SiO2-STF at T = 308 K and P = 2 bar, 10% CF4, balance N2, regeneration at 0.02 bar | VASP (PBE-D3) | working capacity 0.186 mmol/g | share released 71.4 %